Task: estimate the RPBE//rev-vdW-DF2 result for MoCl$_4$ adsorbed on the silicon-terminated (112) face of tetragonal MoSi$_2$ already carrying 16.9 silicon adatoms per square nanometer (slab cell with a surface area of 1.24 nm²) (remark: the same calculation in rev-vdW-DF2 missed its lab check on clean surfaces; the surface itself rearranges; the layer rearranges into a lower form than its reference; the layer has a lower arrangement that the search missed).
Answer: adsorption energy E$_{ads}$ (negative = bound) -0.98 eV

Q: What does harmonic transition-state theory on RPBE//rev-vdW-DF2 give for the splitting of surface-bound Ta(CH$_2$)(CH$_3$) into surface-bound Ta(CH$_3$) and CH$_2$ on the nitrogen-terminated (10$\bar{1}$1) face of the epsilon phase of TaN?
A: The decadic logarithm of the forward rate coefficient in s⁻¹ at 200 °C is 9.5, the decadic logarithm of the forward rate coefficient in s⁻¹ at 300 °C is 10.4, the decadic logarithm of the forward rate coefficient in s⁻¹ at 400 °C is 10.9 and the log10 of the reverse rate constant in s⁻¹ at 300 °C, per site at unit coverages is 8.2.

Q: What does r2SCAN on r2SCAN+rVV10 geometries give for a Si atom (bonded to 4 W of the surface) of reacted SiH2 (split into Si (on W) and 2 × H (on W)) on bare W(110) (coverage 0.88 per nm²) (remark: other products may be lower)?
A: The ground-state q$_{Bader}$(Si) is -0.23 e, the Si Bader charge (core-hole state, incl. hole charge) is -0.76 e and the Bader electron gain ΔN of the adsorbate in response to core ionization (overestimates the transferred charge) is 1.53.

Q: What does DD-RSH-CAM give for a Sc-for-Cd substitution (ScCd) in wurtzite cadmium monosulfide (P6$_3$mc) (remark: this method missed its lab check)?
A: The highest thermodynamically stable charge state is 1 e and the lowest charge state that is stable is 0.00 e.

Task: estimate the r2SCAN meta-GGA result for the recoil ejection of GeF from the surface of initially bare Ge(100), with buckled dimers (p(2×2)), then modified (added F: 3.1 per nm²) (kick along the outward normal to the group GeF as a whole, which has 3 Ge-Ge bonds to the surface and whose Ge lies 1.67 Å below the highest atom, 1.28 nm² cell at 0 K) (remark: on a coarse k-mesh that may miss the band edges).
Answer: calculated slab band gap before the recoil 0.67 eV

Q: What does DFT (PBEsol) give for off-center F on the Ni site in trigonal Ni$_2$Al$_3$ (P$\bar{3}$m1) (remark: not checked against measurements; a lower pair with a displaced host atom isn't counted)?
A: The formation energy above that of the most favorable F site, at the Ni-rich extreme where the formation energy of a native defect falls to zero is 0.26 eV.

Q: What does collision-limit rate theory on ωB97M-V//ωB97X-D3(BJ) give for the gas-phase formation of AlH$_2$F and BH$_2$F from AlHF$_2$ and BH$_3$ via ligand exchange (remark: not checked against measurements; no saddle was found, and the real rate may be far lower; the pair may be trapped as a complex)?
A: The decadic logarithm of an upper limit on the probability that a collision results in reaction at 100 °C in the high-pressure limit is -4.4, the decadic logarithm of an upper limit on the probability that a collision results in reaction at 200 °C in the high-pressure limit is -3.4, the decadic logarithm of an upper limit on the probability that a collision results in reaction at 300 °C in the high-pressure limit is -2.7 and the decadic logarithm of an upper limit on the probability that a collision results in reaction at 400 °C in the high-pressure limit is -2.3.

Q: What does HSE06 hybrid DFT give for Cu on B's site in BN (F-43m) (charge +1, spin 3/2, about Td symmetry, nucleus: B with 4 N at 1.55 to 1.57 Å, 4.44 Å from the atom with the most spin, mean of 12 alike) (remark: in a test radical the isotropic part was over 25% off the all-electron value)?
A: The ¹¹B Fermi contact term A$_{iso}$ is -0.69 MHz and the axial part b of the boron-11 hyperfine tensor (where A∥ = a + 2b) is 0.28 MHz.

Task: estimate the HSE06 on r2SCAN+rVV10 geometries result for polar orthorhombic (Pca21) HfO2 with Ca on 3.12% of the cation sites and Mo on 3.12% of the cation sites (stress-free, one quasi-random Hf30CaMoO64 cell, lowest unconstrained path found for polarization reversal in 32 formula units).
Answer: calculated electronic band gap (at the transition state) 3.65 eV

Q: What does ωB97M-V/C-PCM//B3LYP-D4 with no outer waters give for the reduction [GeCl$_3$(OH)$_2$]⁻ + 2 H⁺ + 2 e⁻ → [GeCl$_3$]⁻ + 2 H$_2$O in aqueous solution (remark: the same calculation in ωB97M-V/SMD missed its lab check)?
A: The standard redox potential (vs. SHE) is 0.13 V.

Task: estimate the HSE06 on r2SCAN geometries result for an In atom (with a share of the trapped electrons; neighbours O at 2.03, 2.13 and 2.16 Å; nearest metal Ga at 2.59 Å; 4.21 Å from the defect) at interstitial H (charge -1; as a hydroxyl; nearest metals Ga at 2.5 Å, Zn at 2.5 Å, Ga at 2.5 Å, Ga at 2.5 Å and Ga at 2.7 Å) in a-InGaZnO (In:Ga:Zn = 1:4:1) (remark: such values missed their lab check, which had only other elements; a learned potential made the glass; metals trap two of the electrons, and in HSE06 such forms are almost never as stable as charge +1; includes a lasting rearrangement of the glass; the sign means little, as η is near 1).
Answer: ¹¹⁵In quadrupolar coupling constant C_Q 416 MHz and quadrupole asymmetry parameter η 0.96

Task: estimate the transition-state theory on r2SCAN+rVV10 result for the Zn monomer at an A step (square microfacet) on Ir(111) (remark: this method missed its lab check on barriers).
Answer: per-path rate constant for hopping along the foot of the step at 25 °C 63 s⁻¹, per-path rate constant for hopping along the foot of the step at 100 °C 9900 s⁻¹, per-path rate constant for hopping along the foot of the step at 250 °C 3.2e+06 s⁻¹ and per-path rate constant for hopping along the foot of the step at 400 °C 7.7e+07 s⁻¹

Task: estimate the LDA on r2SCAN+rVV10 geometries result for a shorted MIM capacitor with a wurtzite Al$_{0.67}$Sc$_{0.33}$N(0001) dielectric and Mo(110) electrodes (8 cation planes thick, ordered alloy with zigzag chains of the rarer cation, bcc Mo strained to fit the film, abrupt single-domain model, with 1/3 N added for each outermost cation at its top interface, polarized away from the top interface) (remark: not checked against measurements; an electrode reconstructed; includes any change in the interface's reconstruction).
Answer: energy of the N-enriched interface relative to the stoichiometric one (N$_2$ reservoir at 0 K, no corrections) -1.60 eV per N added

Q: What does r2SCAN+rVV10 give for a C atom (bonded to 3 H and C; one of 2 alike) of intact adsorbed acetylacetone (enol) on (0001)-oriented hexagonal La$_2$O$_3$ with a hydroxylated surface carrying 10.0 OH sites per nm² (areal coverage of 0.83 per square nanometer) (remark: one of several forms of this termination; the surface is metastable, as it has a lower form; at best metastable, as a reacted form is lower; a bond of the surface opens)?
A: The d_C-H is 1.09 Å, the C-C bond distance is 1.53 Å and the height z (z = 0 at the top heavy atom of the adsorbate-free surface) is 2.0 Å.

Q: What does r2SCAN meta-GGA give for InSb (F-43m) with Mg on 6.25% of the In sites (9.0×10²⁰ cm⁻³) (periodic array of neutral dopants, at the undoped r2SCAN+rVV10 lattice, no spin-orbit coupling) (remark: not checked against measurements)?
A: The M$_{rms}$·V$_{cell}$ for dopant scattering of holes (q = 0.68 Å⁻¹, states 0.27 eV from E$_v$) is 30 eV Å³.

Q: What does optB88-vdW//rev-vdW-DF2 give for the reaction MoO2(acac)2(g) + 2 Si2H6(g) → Mo(s) + 2 CH3C(O)CHCCH2(g) + 4 SiO(g) + 7 H2(g) (acac: acetylacetonate) (remark: this method missed its lab check, putting depositions too far uphill)?
A: The reaction energy (electronic) is 9.31 eV, the Gibbs reaction energy at 200 °C, all gases at 1 bar each is 1.87 eV, the Gibbs reaction energy at 300 °C, all gases at 1 bar each is 0.49 eV and the Gibbs reaction energy at 400 °C, all gases at 1 bar each is -0.88 eV.

Task: estimate the HSE06 ΔSCF result for an O atom (bonded to 1 C at 1.45 Å and 1 Al at 1.76 Å with an angle of 138°; 2.4 Å from the defect's centre; 0.6 Å into the amorphous Al2O3 from the interface at the C face (000-1) of 4H-SiC) at an O vacancy (charge 0; 1.8 Å into the amorphous Al2O3 from the interface at the C face (000-1) of 4H-SiC) in a stack of Al2O3 on 4H-SiC(0001) (remark: atoms' shifts narrowly missed their lab check; one small model of the interface).
Answer: O 1s core-level shift relative to the same atom in the defect-free structure 0.21 eV

Q: What does r2SCAN meta-GGA give for an O atom (bonded to 3 Ga; 3.00 Å from the defect) at an O vacancy holding one H (charge -1; as H on metal; the missing O was bonded to 1 In and 2 Ga; nearest metals Ga at 1.8 Å, In at 2.1 Å, Ga at 2.1 Å, Ga at 3.4 Å and Ga at 3.6 Å) in amorphous In-Ga oxide (In:Ga = 1:5) (remark: such values missed their lab check; a learned potential made the glass; metals trap two of the electrons, and in HSE06 such forms are almost never as stable as charge +1)?
A: The ¹⁷O C_Q is 4.54 MHz and the quadrupole asymmetry parameter η is 0.49.

Task: estimate the HSE06 on r2SCAN geometries result for an O atom (bonded to 2 Ga and 1 Zn at 1.81 to 1.95 Å) (the higher in coupling of 2 such) in non-crystalline Ga-Zn oxide of metal composition Ga:Zn = 1:1 (defect-free, melt-quenched sample 7) (remark: such values missed their lab check; a learned potential made the glass).
Answer: ¹⁷O C_Q 5.44 MHz

Q: What does r2SCAN meta-GGA give for an O atom (bonded to 1 In, 1 Ga and 2 Zn at 1.88 to 2.23 Å) in a-InGaZnO (In:Ga:Zn = 2:1:1) (defect-free, melt-quenched sample 8) (remark: such values missed their lab check; a learned potential made the glass)?
A: The ¹⁷O C_Q is 4.00 MHz and the quadrupole asymmetry parameter η is 0.59.

Q: What does r2SCAN+rVV10 give for the band of the skeletal bend at Si bonded to C, two O and Si (the 2nd highest in wavenumber of 3 such; one mode per cell) at the reacting site after the step Si-H* + SiPh(OMe)3 → Si-SiPh(OMe)2* + MeOH on H-terminated Si(100)-(2×1) (one H per dimer atom) (1.2 nm² per periodic cell) (remark: not checked against measurements; the product may have lower forms)?
A: The integrated IR absorption intensity per cell, polarised along the surface normal is 2.2 km/mol.

Q: What does rev-vdW-DF2//r2SCAN+rVV10 give for Hf(NMe2)4 adsorbed on fluorinated monoclinic ZrO2(001), with 7.5 bridging F per nm² (not dissociated, surface concentration 0.93E14 cm-2) (remark: not checked against measurements)?
A: The adsorption energy (negative if bound) is -2.66 eV.

Task: estimate the optB86b-vdW on r2SCAN geometries result for vacancy-mediated La diffusion in cubic cobalt disilicide (Fm$\bar{3}$m) (substitutional on the Si site, paired with a Si vacancy, chemical potentials limited by the elemental phases or spontaneous vacancy formation, competing compounds neglected) (remark: the same calculation in r2SCAN missed its lab check; a structure wasn't relaxed in its final electronic state; an upper bound; diffusion in real samples may be far faster).
Answer: activation energy for diffusion including vacancy formation in the cobalt-rich limit 1.19 eV and activation energy for diffusion including vacancy formation in the silicon-rich limit 1.86 eV

Task: estimate the r2SCAN+rVV10 result for a gain peak (mostly the O-H stretch of OH bonded to Si) in the infrared difference spectrum (after less before, reacting groups only, field normal to the surface, 20 cm-1 line width) of the step O-H* + MoCl5 → O-MoCl4* + HCl on α-cristobalite SiO$_2$(101) surface with 4.9 single silanol groups per nm² (1.6 nm² per periodic cell) (remark: not checked against measurements; the product may have lower forms).
Answer: IR band strength gained per cell, quoted for a single line with the same peak height 8.0 km/mol